ordered RuGe0.5Si0.5 (space group P4/mmm) by r²SCAN -> CIELAB lightness L* 71, redness (a*) 2, CIELAB b* (+ yellow, − blue) -6, colour coordinate C* (CIELAB) 7
IrFeZr2 (space group Fm-3m) by r²SCAN -> CIELAB lightness L* 77, redness (a*) -3, CIELAB b* (+ yellow, − blue) 0.00, colour coordinate C* (CIELAB) 3
RuMnTi2 (space group Fm-3m) by r²SCAN -> CIELAB lightness L* 78, redness (a*) 0.00, CIELAB b* (+ yellow, − blue) -1, colour coordinate C* (CIELAB) 1
Bi4Zn2Ba3 (space group C2/m) by r2SCAN+rVV10 -> CIELAB lightness L* 74, redness (a*) -4, CIELAB b* (+ yellow, − blue) -3, colour coordinate C* (CIELAB) 5
BaPd12B6 (space group R-3m) by r²SCAN -> CIELAB lightness L* 78, redness (a*) -1, CIELAB b* (+ yellow, − blue) 4, colour coordinate C* (CIELAB) 4
Fe3Ta2Y (space group P4/mmm) by r²SCAN -> CIELAB lightness L* 77, redness (a*) 1, CIELAB b* (+ yellow, − blue) 1, colour coordinate C* (CIELAB) 1
Mo14VNb (space group Cmmm) by r²SCAN -> CIELAB lightness L* 82, redness (a*) 0.00, CIELAB b* (+ yellow, − blue) 1, colour coordinate C* (CIELAB) 1
Pt2Y2La (space group P4/mbm) by r²SCAN -> CIELAB lightness L* 79, redness (a*) 3, CIELAB b* (+ yellow, − blue) 8, colour coordinate C* (CIELAB) 9